{"compound": "VHfTaC3", "space_group": "Imm2, no. 44", "method": "PBEsol+DMFT", "largest persistent d-electron local moment in the paramagnet [Bohr magnetons]": 0.253, "maximum instantaneous local moment of a d shell [Bohr magnetons]": 1.776, "QP mass enhancement": 1.199}
{"compound": "NiMgZn5", "space_group": "P4/mmm", "method": "PBEsol+DMFT", "largest persistent d-electron local moment in the paramagnet [Bohr magnetons]": 0.038, "maximum instantaneous local moment of a d shell [Bohr magnetons]": 0.851, "QP mass enhancement": 1.063}